First-principles data

* Sc₅IrIn₄ (space group P4/mmm): hybrid DFT (HSE06) total magnetic moment per atom 0.05 μB/atom
* GeSi₁₁ (space group P31m), neutral Ge on the Si site (site 2 of 5), Ge-rich case, periodic cell with 36 atoms: DFT (PBEsol) defect formation energy 0.07 eV
* CaRuFeSi2 (space group I-4m2), Ni substituting for Fe, 1 in 5: DFT (PBEsol) density of electronic states g(E) within roughly 0.4 eV on either side of the Fermi level 0.676 states/eV per atom, degree of spin polarisation around EF -22.17 %, total magnetic moment per cell 2.793 μB, largest atomic spin magnetic moment 0.727 μB
* Ni₇Zn₃(100) slab (space group C2/m), film 12.4 angstroms in thickness: HSE12s theoretical band gap 0.00 eV
* TlNO₂ (thallium nitrite) (space group P3₁21), (101̄0) face, film 6.4 angstroms in thickness: HSE12s theoretical band gap 3.49 eV
* Au4Zn (space group R-3m), (0001) surface, 11.4 Å film: MACE-MPA-0 (machine-learned potential) surface formation energy 0.65 J m-2
* TiSi (titanium monosilicide) (space group Cmmm), (010) face, film 12.4 angstroms in thickness: r2SCAN+rVV10 electron work function 3.62 eV
* FeIr₆Pt (space group P4/mmm), neutral Pt-site vacancy, periodic cell with 32 atoms: PBEsol+DMFT highest long-lived on-site d-electron moment in the paramagnetic (PM) phase 1.266 μB, maximum short-time (τ = 0) d-shell moment 2.203 μB